First-principles data

When the (110) surface of ScHfZn2 [Fm-3m] (6.9 Å film) is calculated with r2SCAN+SOC, the density of states N(E) averaged over approximately E_F ± 0.2 eV is 0.929 states/eV per atom.

We ran HSE12s on the (100) surface plane of ScRhSi3 [Cmmm, #65] (7.8 Å film) (remark: doubtful: it includes the strain energy of another functional's geometry) and found that its surface formation energy is 1.6 J/m^2.

We ran HSE06 on the (001) surface plane of IrNiO4 [P2/c, #13] (10.0 Å film) and found that its IP is 6.7 eV.

When bulk AgIn2 (C16, I4/mcm) is measured, the band gap is 0 eV (a metal, no gap). When the (100) surface plane of φ-AgIn2 (13.6 Å film) is calculated with r2SCAN, the theoretical VBM–CBM gap is 0.0 eV.

We ran SevenNet-l3i5 (machine-learned potential) on GdCuO2 [R-3m, #166] (remark: without LO-TO splitting) and found that its highest-frequency Γ mode without LO–TO splitting is 644 cm-1.

We ran PBEsol on the (010) surface plane of TaFeGe [Pnma, #62] (5.7 Å film) and found that its surface formation energy is 2.6 J/m^2.

When Sc2AlN3 [I4/mmm] is calculated with r2SCAN, the volume per atom is 10 A^3/atom.

We ran PBEsol on Co substituting for Ni in RhNiSi2 [P4mm] (25% Co) and found that its density of states N(E) averaged over approximately E_F ± 0.4 eV is 0.533 states/eV per atom.

When Ca5Zn4Ga [P4/mmm, #123] is calculated with r2SCAN, the volume per atom is 24 A^3/atom.

When the (11-20) surface plane of Cs2LiIrBr6 [P-3m1, #164] (14.9 Å film) is calculated with HISS, the electron affinity χ is 3.0 eV.

We ran r2SCAN on a neutral gold vacancy (next to 1 Ag, 8 Au and 3 Zr) in ZrAu6Ag [C2/m, #12] (32-atom cell, from the pure elements) and found that its E_form is 0.9 eV.

We ran HSE06 on the (110) surface of GdRhSi [Pnma] (7.3 Å film) and found that its theoretical VBM–CBM gap is 0.0 eV.